| Crystal | Symmetry | Functional | Remark | net magnetization [μB per atom] |
|---|---|---|---|---|
| yttrium rhenium carbide (Y₁₂Re₅C₁₅) | P6̄2m | r2SCAN | the magnetic order is undecided | 0.02 |
| barium vanadium oxide (Ba₂VO₄) | P2₁/c | HSE06 | the magnetic order is undecided | 0.14 |